compound & system & functional & remark & result \\
\hline
SiFN(CH$_{3}$)$_{2}$* → SiN(CH$_{3}$)$_{2}$* + F* on the Si-terminated Mo$_{3}$Si(110) surface & - & RPBE//rev-vdW-DF2 & not checked against measurements & reaction energy E$_{rxn}$, non-interacting separate adsorbates 0.33 eV \\
reaction AlH(Me-amd)* → Al(Me-amd)* + H* on Ir(111) & Me-amd: N,N'-dimethylacetamidinate & rev-vdW-DF2 & this method puts whole depositions too far uphill; a bond is so stretched that an adsorbate may be little more than its pieces & reaction energy E$_{rxn}$, non-interacting separate adsorbates 0.09 eV \\
amorphous SiO2 & reaction Si-O + CH3OH → Si-OCH3 + H-O of one molecule with one Si-O bond, at one 1.62 Å bond picked for a low product, with the attacked Si bonded to 4 O, and the leaving O to 2 Si at an angle of 143° to the bond & PBE0-D3(BJ) on r2SCAN+rVV10 geometries & the same calculation in r2SCAN+rVV10 missed its lab check on reaction energies; a learned potential made the glass & ΔE$_{rxn}$ (vs. free molecule + empty glass, negative = favourable) -1.00 eV \\
elementary step MoO(OH)* + * → MoO$_{2}$* + H* on Mo(110) & - & rev-vdW-DF2 & this method puts whole depositions too far uphill & reaction energy E$_{rxn}$, non-interacting separate adsorbates -0.96 eV \\
the reaction CH2C* → CH2* + C* on Al-terminated θ-CuAl2(001) & - & optB88-vdW//rev-vdW-DF2 & not checked against measurements & reaction energy E$_{rxn}$, non-interacting separate adsorbates -0.18 eV \\
the reaction CH3CH* → CH3* + CH* on Si-terminated C54-TiSi2(111) & - & optB88-vdW//rev-vdW-DF2 & not checked against measurements & reaction energy E$_{rxn}$, non-interacting separate adsorbates -0.07 eV \\
reaction C2* → 2 C* on Ru(0001) precovered with 11.8 F per nm² & slab cell with a surface area of 1.02 nm² & optB88-vdW//rev-vdW-DF2 & not checked against measurements; the layer rearranges into a higher form than its reference, and a lower one may exist & reaction energy E$_{rxn}$, non-interacting separate adsorbates 0.03 eV \\
amorphous Al$_{2}$O$_{3}$ film surface with an areal OH density of 7.2/nm² & reaction [C4H9O3P]H* + Ru(EtCp)2 → [C4H9O3P]Ru(EtCp)* + EtCpH (Ru(EtCp)2 = bis(ethylcyclopentadienyl)ruthenium) at a full inhibitor layer of butylphosphonic acid (bound by BuPO3H2 + OH* → PC4H10O3* + H2O; 5.4 per nm²), in-plane cell area 1.11 nm² & rev-vdW-DF2//r2SCAN+rVV10 & not checked against measurements; one patch of a glass that a learned potential made; the reference layer relaxed to a lower form; the separated products may be too high; the slab has a lower form & net reaction energy with reactants and products at infinite separation 2.60 eV \\
decomposition of adsorbed SiHCH$_{2}$CHCH$_{2}$ to adsorbed CH$_{2}$CHCH$_{2}$ and adsorbed SiH on Co/Si-terminated CoSi(100) & - & RPBE//rev-vdW-DF2 & not checked against measurements & reaction energy E$_{rxn}$, non-interacting separate adsorbates 0.32 eV \\
elementary step *Al(CH$_{3}$CH(CH$_{2}$)CH$_{3}$)3Cl → *Al(CH$_{3}$CH(CH$_{2}$)CH$_{3}$)3 + *Cl over the Al-terminated Al$_{3}$Ti (110) facet & - & RPBE//rev-vdW-DF2 & this method puts whole depositions too far uphill & reaction energy E$_{rxn}$, non-interacting separate adsorbates 0.31 eV \\
Ge(100)-(2×1), with one F on each dimer atom & etch step (*Ge)GeF3 + HF(g) → *GeH + GeF4(g) (HF breaking the last Ge-Ge back bond; once the site has reacted with 2 F2), 1.28 nm² cell & r2SCAN+rVV10 & not checked against measurements; may include the relief of strain in an etched pit; the by-product is still bonded & ΔE$_{rxn}$ from isolated reactants to adsorbed products (before desorption) 0.16 eV; desorption energy E$_{des}$ of the volatile product 0.31 eV \\
transfer of one nitrogen atom from adsorbed MoNI$_{3}$ to the Mo/N-terminated β-Mo$_{2}$N(001) surface to leave adsorbed MoI$_{3}$ & - & r2SCAN+rVV10//rev-vdW-DF2 & this method puts whole depositions too far uphill; the program warned about an electronic state & reaction energy E$_{rxn}$, non-interacting separate adsorbates 0.62 eV \\
clean 2×1-reconstructed Si(001) & reaction SnCl2(g) → SnCl2* (addition to dangling bonds; the Sn atom bridges the two sites) at neighbouring atoms of two dimers in one row (bare Si and bare Si), A$_{cell}$ = 2.36 nm² & r2SCAN+rVV10 & not checked against measurements; other bonds change too & reaction energy relative to the separated reactants -2.36 eV \\
CH$_{2}$CH* → C$_{2}$H$_{2}$* + H* on the Al-terminated Al$_{3}$Ta(110) surface & - & RPBE//rev-vdW-DF2 & not checked against measurements & reaction energy E$_{rxn}$, non-interacting separate adsorbates 0.79 eV \\
glassy Zr$_{2}$Al$_{2}$O$_{7}$ & reaction Al-O + HF → Al-F + H-O of one molecule with one Al-O bond, one representative site: d(Al–O) = 1.78 Å, attacked Al neighbors 5 O, leaving O neighbors 2 Al + 1 Zr, ∠Al–O–X = 95°, 136° from this bond & rev-vdW-DF2 on r2SCAN+rVV10 geometries & the same calculation in r2SCAN+rVV10 missed its lab check on reaction energies; a learned potential made the glass; other bonds change too; the search is unsure in glasses with a metal; the molecule falls apart with no barrier; the attacked bond doesn't fully break; includes a lasting rearrangement of the glass & ΔE$_{rxn}$ (vs. free molecule + empty glass, negative = favourable) 0.07 eV \\
bare (111) face of copper & reaction SiMe2(nOct)(NMe2) → C12H28NSi* + H* (by C-H scission; SiMe2(nOct)(NMe2) = (dimethylamino)dimethyl(octyl)silane), in-plane cell area 1.48 nm² & r2SCAN+rVV10 & not checked against measurements & reaction energy from the separated reactants to the adsorbed products, with the surface annealed -1.59 eV \\
Al(C$_{2}$H$_{5}$)* + H* → Al* + C$_{2}$H$_{6}$* on Al/Sc-terminated Al$_{3}$Sc(111) & - & rev-vdW-DF2 & this method puts whole depositions too far uphill & reaction energy E$_{rxn}$, non-interacting separate adsorbates 0.11 eV \\
amorphous Si3N4 with 4.3 NH2 and 4.3 NH per nm² & reaction EtOH → OEt* + H* (by O-H scission, opening one of the surface's Si-N bonds; EtOH = ethanol), 1.16 nm² cell & optB88-vdW//r2SCAN+rVV10 & not checked against measurements; its edge-sharing tetrahedra may be unusually reactive; one patch of a glass that a learned potential made; the slab has a lower form & reaction energy from the separated reactants to the adsorbed products, with the surface annealed -1.12 eV \\
surface reaction CH$_{3}$CH* + O* ⟶ CH$_{2}$CH* + OH* on the Rh(211) slab & - & rev-vdW-DF2 & not checked against measurements & reaction energy E$_{rxn}$, non-interacting separate adsorbates -0.34 eV \\
the reaction SiHOH* → SiOH* + H* on W(110) & - & optB88-vdW//rev-vdW-DF2 & not checked against measurements & reaction energy E$_{rxn}$, non-interacting separate adsorbates -0.40 eV \\
reaction Ni(iPr-dad)* → Ni(CH3CH(CH3)NCHCNCH(CH3)CH3)* + H* on Si-terminated NiSi2(111) & iPr-dad: 1,4-diisopropyl-1,4-diazabutadiene & r2SCAN+rVV10//rev-vdW-DF2 & this method puts whole depositions too far uphill & reaction energy E$_{rxn}$, non-interacting separate adsorbates 0.50 eV \\
elementary step CH$_{3}$CO* + * → CH$_{3}$C* + O* on Ni(111) & - & optB88-vdW//rev-vdW-DF2 & not checked against measurements & reaction energy E$_{rxn}$, non-interacting separate adsorbates -0.49 eV \\
RhH* → Rh* + H* step on the mixed Al–Rh-terminated RhAl(110) slab & - & rev-vdW-DF2 & this method puts whole depositions too far uphill & reaction energy E$_{rxn}$, non-interacting separate adsorbates 0.01 eV \\
reaction cyclo[CH(SiI)CHCHCHCH]* → (Cp)* + SiI* on Si-terminated CoSi$_{2}$(111) & - & r2SCAN+rVV10//rev-vdW-DF2 & not checked against measurements & reaction energy E$_{rxn}$, non-interacting separate adsorbates -0.34 eV \\